* InGaTiF6 in C2: r²SCAN+U+rVV10 Ti–F nearest-neighbor distance 1.86 angstrom, Ga–F nearest-neighbor distance 2.11 angstrom, In–F nearest-neighbor distance 2.44 angstrom
* FeAsP in Pmn2_1: DFT-r2SCAN root-mean-square displacement of iron atoms along a at 298 K 0.050 angstrom, √⟨u_b²⟩ of Fe at 298 K 0.051 angstrom, root-mean-square displacement of iron along the c axis at 298 K 0.051 angstrom, root-mean-square displacement of arsenic atoms along a at 298 K 0.060 angstrom, √⟨u_b²⟩ of As at 298 K 0.056 angstrom, root-mean-square displacement of arsenic along the c axis at 298 K 0.054 angstrom